compound & case & theory & remark & result \\
\hline
the gas-phase dissociative ionization e⁻ + CHFClI → CHFI + Cl⁺ + 2 e⁻ & - & ωB97M-V//ωB97X-D3(BJ) & - & thermochemical threshold energy at 0 K 16.44 eV \\
reaction Os(OH)4⁺(g) → Os(OH)3⁺(g) + OH(g) & - & ωB97M-V//ωB97X-D3(BJ) & not checked against measurements & dissociation energy at 0 K 2.71 eV \\
amorphous In-Ga-Zn oxide (In:Ga:Zn = 2:1:1) & O atom (bonded to 2 In and 1 Zn at 1.84 to 2.16 Å), defect-free, quenched sample 6 & r²SCAN with semicore states & such values missed their lab check; a learned potential made the glass & quadrupole coupling C_Q of ¹⁷O 5.07 MHz \\
AlEt3 adsorbed on α-cristobalite SiO2(101) with 4.9 single silanols per nm² & not dissociated, surface concentration 0.61E14 cm-2 & r²SCAN+rVV10 & - & net Bader charge on the adsorbate 0.05 e; vacuum level shift on adsorption 0.22 eV \\
ZrO2 (Pca2₁) doped with Ti at 12.5% of the cation sublattice & no applied stress, one SQS realization with cell contents Zr28Ti4O64 & r²SCAN+rVV10 & not checked against measurements & mean optical permittivity 5.27 \\
bare Ge(100), with buckled dimers (p(2×2)) & etch step F2(g) → 2 F (each on 1 Ge) (F2 breaking its F-F bond), 1.28 nm² cell & r²SCAN+rVV10 & its k-points omit Γ, so the gap may be too wide & highest occupied level of the slab (before the step, relative to vacuum) -4.99 eV; lowest unoccupied level of the slab (before the step, relative to vacuum) -4.58 eV \\
free pair of neutral potassium and krypton atoms & zero of energy at infinitely separated atoms, lowest electronic state obtained & scalar-relativistic PBE0 & not checked against measurements & interaction energy (1.2 Å apart) 68.78 eV; interaction energy (1.3 Å apart) 49.98 eV; interaction energy (1.4 Å apart) 36.95 eV; interaction energy (1.5 Å apart) 27.15 eV; interaction energy (1.6 Å apart) 19.93 eV; interaction energy (1.8 Å apart) 10.63 eV \\
the gas-phase reaction InMe2(Me-amd) → InMe(Me-amd) + Me & Me-amd: N,N'-dimethylacetamidinato & a collision-limit estimate on ωB97M(2)//PBE0-D3(BJ) & not checked against measurements & log10 of an upper bound on the high-pressure rate constant in s⁻¹ (200 °C) -12.1; log10 of an upper bound on the high-pressure rate constant in s⁻¹ (300 °C) -6.7; log10 of an upper bound on the high-pressure rate constant in s⁻¹ (400 °C) -3.0 \\
undercoordinated Si atom with three Si neighbours near the interface of a HfO2/SiO2 stack on Si(001) & 0.6 Å into the Si from interface 4, the lower (001) face of Si against SiO2, total charge 0, reaction: Si• + NH3 → Si-NH2 + H & LC-ωPBE & one path at one site in one model; the bonds that change differ from those named; the released atom ends up bonded, not free; the products have a lower arrangement; not checked against measurements & reverse barrier 0.60 eV; reaction energy (final less initial state) 0.82 eV \\
aqueous cleavage of the Hf-N bond of Hf(NH2)3-NHHf(NH2)3 (a cluster model of a nitrogen-rich nitride of Hf) by water & hydrolysis in pure water, 3 additional explicit water molecules & PBE0-D3(BJ)/SMD//B3LYP-D4 & this method missed its lab check; the metal has fewer neighbors than in many solids, so may react far more easily than its film; the metal may hold too few waters; ωB97M-V's barriers on metals are below measured ones; forms with a further bridge, which can be much lower, were left out & Gibbs energy barrier at 25 °C (largest rise from the reactants or any minimum reached first) 47.6 kJ/mol; log10 of the Eyring rate per bond in s⁻¹ (25 °C, in pure water) 4.5 \\
H loss from adsorbed CHOH to give COH* and H* on β-Mo2N(001) with Mo/N termination & - & harmonic transition-state theory on r²SCAN+rVV10//rev-vdW-DF2 & the same calculation in rev-vdW-DF2 missed its lab check on barriers; only an estimate, as no saddle converged & log10 of the backward rate constant in s⁻¹ (300 °C, per site at unit coverages) 5.5 \\
the gas-phase dissociative ionization e⁻ + TaEtCl → TaCl + C2H5⁺ + 2 e⁻ & - & r²SCAN-D4//ωB97X-D3(BJ) & not checked against measurements; a ground state's spin is unsure & thermochemical threshold energy at 0 K 11.62 eV \\